DFT results

Crystal; Space group; Case; Theory; Remark; Result
HfW3N2; P4mm; F-for-N substitution (next to 4 Hf and 2 W), on 1 of 8 sublattice sites; PBEsol; -; substitution energy 1.23 eV
Sr2CaZn9; C2/m; neutral Zn-site vacancy (site 1 of 3), pure-element reservoirs, 36-atom supercell; HSE06; doubtful: it includes the strain energy of another functional's geometry; formation energy 1.14 eV